Computed values

Ca₅Au₂Ga₂ (space group Cmce) by DFT-r2SCAN -> mean Bader basin volume (Ca) 15.7 Å³, mean Bader basin volume (Au) 43.6 Å³, mean Bader basin volume (Ga) 38.9 Å³
C₆H₈Cl₈N₄Pt (space group Pnnm) by r²SCAN+rVV10 -> mean Bader basin volume (Pt) 14.2 Å³, mean Bader basin volume (C) 9.4 Å³, mean Bader basin volume (N) 13.1 Å³, mean Bader basin volume (H) 4.3 Å³, mean Bader basin volume (Cl) 29.0 Å³
Mn4In4Se5S5 (space group Cm) by r²SCAN+rVV10 -> mean Bader basin volume (Mn) 12.1 Å³, mean Bader basin volume (In) 19.8 Å³, mean Bader basin volume (Se) 32.8 Å³, mean Bader basin volume (S) 26.7 Å³
K2Cu2PaS4 (space group C2/m) by DFT-r2SCAN -> mean Bader basin volume (K) 20.9 Å³, mean Bader basin volume (Cu) 13.0 Å³, mean Bader basin volume (Pa) 19.7 Å³, mean Bader basin volume (S) 28.3 Å³
Sc₂HfZn₂ (space group Cmcm) by DFT-r2SCAN -> mean Bader basin volume (Sc) 13.1 Å³, mean Bader basin volume (Hf) 22.9 Å³, mean Bader basin volume (Zn) 23.3 Å³
CaMnMo₂O₈ (space group I4̄m2) by r²SCAN+U -> mean Bader basin volume (Ca) 11.3 Å³, mean Bader basin volume (Mn) 10.7 Å³, mean Bader basin volume (Mo) 10.7 Å³, mean Bader basin volume (O) 15.7 Å³
MgCr2V2S8 (space group Imm2) by DFT-r2SCAN -> mean Bader basin volume (Mg) 6.1 Å³, mean Bader basin volume (Cr) 9.7 Å³, mean Bader basin volume (V) 9.1 Å³, mean Bader basin volume (S) 25.1 Å³
Sr₂Ag₄Zn₃Ga (space group P4̄m2) by DFT-r2SCAN -> mean Bader basin volume (Sr) 19.9 Å³, mean Bader basin volume (Ag) 25.1 Å³, mean Bader basin volume (Zn) 18.8 Å³, mean Bader basin volume (Ga) 20.9 Å³
Au₅AlSn₂ (space group C2/m) by DFT-r2SCAN -> mean Bader basin volume (Au) 23.1 Å³, mean Bader basin volume (Al) 7.8 Å³, mean Bader basin volume (Sn) 20.0 Å³
Fr₂AlTe₃O₁₂ (space group R3̄m) by DFT-r2SCAN -> mean Bader basin volume (Fr) 34.8 Å³, mean Bader basin volume (Al) 3.2 Å³, mean Bader basin volume (Te) 8.4 Å³, mean Bader basin volume (O) 13.4 Å³
CsZnIn₂Cl₅ (space group I4/mcm) by r²SCAN+rVV10 -> mean Bader basin volume (Cs) 34.6 Å³, mean Bader basin volume (Zn) 12.3 Å³, mean Bader basin volume (In) 28.8 Å³, mean Bader basin volume (Cl) 30.6 Å³
Sr₂CoMoO₆ (space group Fm3̄m) by r²SCAN+U -> mean Bader basin volume (Sr) 16.1 Å³, mean Bader basin volume (Co) 8.4 Å³, mean Bader basin volume (Mo) 8.1 Å³, mean Bader basin volume (O) 12.6 Å³
Cs₂CrI₄ (space group I4/mmm) by r²SCAN+U+rVV10 -> mean Bader basin volume (Cs) 40.5 Å³, mean Bader basin volume (Cr) 13.6 Å³, mean Bader basin volume (I) 49.8 Å³
LiCaNp2O8 (space group Cm) by r²SCAN+U -> mean Bader basin volume (Li) 3.6 Å³, mean Bader basin volume (Ca) 11.6 Å³, mean Bader basin volume (Np) 14.2 Å³, mean Bader basin volume (O) 15.1 Å³
Y₂MgFe (space group P4/mmm) by DFT-r2SCAN -> mean Bader basin volume (Y) 20.0 Å³, mean Bader basin volume (Mg) 29.0 Å³, mean Bader basin volume (Fe) 29.4 Å³
Sb₂(SO₄)₃ (space group P2₁/c) by DFT-r2SCAN -> mean Bader basin volume (Sb) 17.1 Å³, mean Bader basin volume (S) 3.5 Å³, mean Bader basin volume (O) 15.1 Å³
Eu₂Tl₃In (space group P3m1) by DFT-r2SCAN -> mean Bader basin volume (Eu) 23.1 Å³, mean Bader basin volume (Tl) 33.4 Å³, mean Bader basin volume (In) 30.9 Å³
HgIn4Te3 (space group P2/c) by r²SCAN+rVV10 -> mean Bader basin volume (Hg) 30.1 Å³, mean Bader basin volume (In) 23.5 Å³, mean Bader basin volume (Te) 36.6 Å³
CsVO3 (space group Pbcm) by DFT-r2SCAN -> mean Bader basin volume (Cs) 34.2 Å³, mean Bader basin volume (V) 7.9 Å³, mean Bader basin volume (O) 18.4 Å³
Sc2AuN (space group Cmcm) by DFT-r2SCAN -> mean Bader basin volume (Sc) 10.4 Å³, mean Bader basin volume (Au) 26.4 Å³, mean Bader basin volume (N) 14.8 Å³
ordered Na₁.₅Li₀.₅BiO₃ (space group C2/m) by DFT-r2SCAN -> mean Bader basin volume (Na) 8.3 Å³, mean Bader basin volume (Li) 3.6 Å³, mean Bader basin volume (Bi) 15.4 Å³, mean Bader basin volume (O) 16.6 Å³
La₄RhSn₈ (space group Pmm2) by DFT-r2SCAN -> mean Bader basin volume (La) 24.3 Å³, mean Bader basin volume (Rh) 22.8 Å³, mean Bader basin volume (Sn) 31.4 Å³
ordered W₀.₂₅Mo₀.₇₅TeS (space group P6̄m2) by r²SCAN+rVV10 -> mean Bader basin volume (W) 13.7 Å³, mean Bader basin volume (Mo) 14.6 Å³, mean Bader basin volume (Te) 27.7 Å³, mean Bader basin volume (S) 22.5 Å³
BaSr₂Zn₂Si₂ (space group R3̄m) by r²SCAN+rVV10 -> mean Bader basin volume (Ba) 28.3 Å³, mean Bader basin volume (Sr) 30.7 Å³, mean Bader basin volume (Zn) 21.9 Å³, mean Bader basin volume (Si) 31.2 Å³